{"compound": "amorphous In-Zn-O with In:Zn = 1:1", "system": "O atom (of those within 4 Å) whose 1s level changes most at an O vacancy (charge +2)", "method": "LAK with a full core hole on r2SCAN geometries", "remark": "such values missed their lab check; a learned potential made the glass; some sites aren't minima in HSE06; some sites include a lasting rearrangement of the glass", "spectral centroid E_c of the O K-edge absorption over 528–548 eV at 1 eV broadening, calibrated using the measured ZnO peak and averaged over the 9 sites with 2 In + 2 Zn coordination [eV]": 538.24, "center of gravity of the O K-edge absorption from 528 to 548 eV (mean of the 4 sites coordinated to 3 In, 1 eV broadening, energy scale calibrated to the measured ZnO peak) [eV]": 538.17, "spectral centroid E_c of the O K-edge absorption over 528–548 eV at 1 eV broadening, calibrated using the measured ZnO peak and averaged over the 8 sites with 3 In + 1 Zn coordination [eV]": 538.11, "spectral centroid E_c of the O K-edge absorption over 528–548 eV at 1 eV broadening, calibrated using the measured ZnO peak and averaged over the 6 sites with 1 In + 3 Zn coordination [eV]": 538.51, "ΔE_onset at the O K absorption edge (same atom, with defect minus without), mean over 32 sites [eV]": -0.24, "O K-edge XANES onset shift vs. the same atom without the defect (min of 32 sites) [eV]": -1.30}
{"compound": "amorphous In-Zn-O with In:Zn = 1:3", "system": "random O atom, in the absence of defects", "method": "r2SCAN with half a core hole", "remark": "such values missed their lab check; a learned potential made the glass", "spectral centroid E_c of the O K-edge absorption over 528–548 eV at 1 eV broadening, calibrated using the measured ZnO peak and averaged over the 13 sites with 2 In + 2 Zn coordination [eV]": 538.50, "spectral centroid E_c of the O K-edge absorption over 528–548 eV at 1 eV broadening, calibrated using the measured ZnO peak and averaged over the 4 sites with 3 In + 1 Zn coordination [eV]": 538.45, "spectral centroid E_c of the O K-edge absorption over 528–548 eV at 1 eV broadening, calibrated using the measured ZnO peak and averaged over the 22 sites with 1 In + 3 Zn coordination [eV]": 538.75, "center of gravity of the O K-edge absorption from 528 to 548 eV (mean of the 9 sites coordinated to 4 Zn, 1 eV broadening, energy scale calibrated to the measured ZnO peak) [eV]": 538.89}
{"compound": "amorphous In-Ga oxide (In:Ga = 3:1)", "system": "random O atom, defect-free", "method": "r2SCAN with a full core hole", "remark": "such values missed their lab check; a learned potential made the glass", "center of gravity of the O K-edge absorption spectrum between 528 and 548 eV (broadened by 1 eV, calibrated against the measured peak of ZnO, highest of 64 sites) [eV]": 538.89, "1-standard-deviation spread in the center of gravity of the O K-edge absorption spectrum over 64 sites [eV]": 0.25, "spectral centroid E_c of the O K-edge absorption over 528–548 eV at 1 eV broadening, calibrated using the measured ZnO peak and averaged over the 12 sites with 2 In + 1 Ga coordination [eV]": 538.42, "spectral centroid E_c of the O K-edge absorption over 528–548 eV at 1 eV broadening, calibrated using the measured ZnO peak and averaged over the 6 sites with 2 In + 2 Ga coordination [eV]": 538.49, "center of gravity of the O K-edge absorption from 528 to 548 eV (mean of the 11 sites coordinated to 3 In, 1 eV broadening, energy scale calibrated to the measured ZnO peak) [eV]": 538.22, "spectral centroid E_c of the O K-edge absorption over 528–548 eV at 1 eV broadening, calibrated using the measured ZnO peak and averaged over the 16 sites with 3 In + 1 Ga coordination [eV]": 538.38}
{"compound": "amorphous InGaZnO_x (In/Ga/Zn molar ratio 2/1/1)", "system": "random O atom, in the absence of defects", "method": "r2SCAN with half a core hole", "remark": "such values missed their lab check; a learned potential made the glass", "normalized first moment of the O K-edge absorption spectrum over 528–548 eV (1 eV broadening, calibrated to the measured ZnO peak, 8-site average for O bound to 2 In, 1 Ga and 1 Zn) [eV]": 538.82, "center of gravity of the O K-edge absorption from 528 to 548 eV (mean of the 6 sites coordinated to 3 In, 1 eV broadening, energy scale calibrated to the measured ZnO peak) [eV]": 538.34, "spectral centroid E_c of the O K-edge absorption over 528–548 eV at 1 eV broadening, calibrated using the measured ZnO peak and averaged over the 7 sites with 3 In + 1 Ga coordination [eV]": 538.63, "spectral centroid E_c of the O K-edge absorption over 528–548 eV at 1 eV broadening, calibrated using the measured ZnO peak and averaged over the 7 sites with 3 In + 1 Zn coordination [eV]": 538.41, "center of gravity of the O K-edge absorption from 528 to 548 eV (mean of the 7 sites coordinated to 4 In, 1 eV broadening, energy scale calibrated to the measured ZnO peak) [eV]": 538.35, "spectral centroid E_c of the O K-edge absorption over 528–548 eV at 1 eV broadening, calibrated using the measured ZnO peak and averaged over the 6 sites with 1 In + 2 Ga coordination [eV]": 538.93}
{"compound": "a-InGaZnO4 (low density, 5.53 g/cc)", "system": "O atom (of those within 4 Å) whose 1s level changes most at an O vacancy (charge 0)", "method": "r2SCAN with a full core hole", "remark": "such values missed their lab check; a learned potential made the glass; some sites may ionize in a larger cell; some sites include a lasting rearrangement of the glass", "spectral centroid E_c of the O K-edge absorption over 528–548 eV at 1 eV broadening, calibrated using the measured ZnO peak and averaged over the 5 sites with 2 Ga + 1 Zn coordination [eV]": 538.76, "spectral centroid E_c of the O K-edge absorption over 528–548 eV at 1 eV broadening, calibrated using the measured ZnO peak and averaged over the 5 sites with 2 In + 1 Ga coordination [eV]": 538.36, "spectral centroid E_c of the O K-edge absorption over 528–548 eV at 1 eV broadening, calibrated using the measured ZnO peak and averaged over the 4 sites with 1 In + 2 Ga coordination [eV]": 538.69, "normalized first moment of the O K-edge absorption spectrum over 528–548 eV (1 eV broadening, calibrated to the measured ZnO peak, 7-site average for O bound to 1 In, 1 Ga and 1 Zn) [eV]": 538.62, "ΔE_onset at the O K absorption edge (same atom, with defect minus without), mean over 32 sites [eV]": -0.29, "O K-edge XANES onset shift vs. the same atom without the defect (min of 32 sites) [eV]": -1.24}